Simulation summary

As3Be4Na in R-3m, no. 166 / r²SCAN / lattice constant a: 3.778 angstrom / cell length c: 31.08 angstrom / theoretical density: 3.680 g/cm³ / mean distance to the closest neighbouring atom: 2.320 angstrom
C22H24Te4 in P-1, no. 2 / SevenNet-l3i5+D3(BJ) (machine-learned potential) (remark: without LO-TO splitting) / top zone-centre optical mode: 3158 cm⁻¹